{"formula": "otherwise hydrogen-saturated 2×1 silicon (001) surface", "case": "band of the umbrella of SiH3 bonded to Ge (2 modes per cell) at the reacting site after the step Si2H6(g) → SiH3* + SiH3* (at the two atoms of one dimer (bare Ge and bare Ge)), cell area 2.4 nm²", "xc": "PBEsol", "remark": "not checked against measurements; the product may have lower forms", "infrared intensity (per cell, field normal to the surface) [km/mol]": 190}
{"formula": "amorphous SiO2 with a surface OH density of 4.1 nm⁻²", "case": "band of the antisymmetric Si-O stretch of O bonded to two Si (one mode per cell) at the reacting site after the step O-H* + Si(nPr)(OMe)3 → O-Si(nPr)(OMe)2* + MeOH, cell area 1.5 nm²", "xc": "rev-vdW-DF2", "remark": "not checked against measurements; one small patch, and a learned potential made the glass; the product may have lower forms", "infrared intensity (per cell, field normal to the surface) [km/mol]": 160}